First-principles data

LAK run on lithium azide (LiN3) (R-3m), (11-20) face, thickness t = 9.7 Å finished: EA = 2.15 eV
DFT-PBEsol run on (110) Nb2Te3 surface (P21/m), thickness t = 9.5 Å finished: EA = 3.71 eV
hybrid DFT (HSE06) run on (11-20) Hf2CN4 surface (P-3m1), thickness t = 3.5 Å finished: EA = 2.77 eV
hybrid DFT (HSE06) run on (100) VAgRb2Se4 surface (Fddd), thickness t = 4.4 Å finished: EA = 3.63 eV
r2SCAN+D3(BJ) run on MnS6F2 (C2/m), 2D sheet, number of layers: 1 (remark: not the ground state) finished: EA = 4.05 eV
DFT-PBEsol run on TlCO2H, (001) film, about 9 Å thick finished: EA = 3.27 eV
DFT-PBEsol run on (110) BiCaO2I surface (Cmcm), thickness t = 5.2 Å finished: EA = 2.02 eV
hybrid DFT (HSE06) run on (10-11) SnLiAs surface (R-3m), thickness t = 10.8 Å finished: EA = 3.02 eV